Simulation summary

With r2SCAN+rVV10, we obtain for a surface O atom (bonded to 2 H and Hf; donating an H bond to Cl, donating an H bond to O; 1.2 Å below the adsorbate-free surface's top heavy atom) beside intact adsorbed GaCl3 on amorphous HfO2 with 6.7 OH per nm² (coverage 0.84 per nm²) (remark: one small patch, and a learned potential made the glass; a bond of the surface opens) a min. O-H bond distance of 0.98 angstrom, a d_max(O–H) of 1.04 angstrom, an internuclear distance of the oxygen-hafnium bond of 2.15 angstrom, a length of the hydrogen bond donated to oxygen, measured between H and the acceptor of 1.53 angstrom and a length of the hydrogen bond donated to chlorine, measured between H and the acceptor of 2.14 angstrom.
Calculations on a surface O atom (bonded to 2 H and Al; donating an H bond to O; 0.1 Å below the adsorbate-free surface's top heavy atom) beside reacted HBr (split into Br (on Al) and H (on O)) on hydroxylated (0001)-oriented α-Al2O3 slab with 5.1 singly coordinated and 5.1 bridging OH groups per nm² (at a coverage of 0.73/nm²) with r2SCAN+rVV10 (remark: other products may be lower) yield a min. O-H bond distance of 0.97 angstrom, a d_max(O–H) of 0.99 angstrom, an internuclear distance of the oxygen-aluminum bond of 2.01 angstrom and a length of the hydrogen bond donated to oxygen, measured between H and the acceptor of 1.83 angstrom.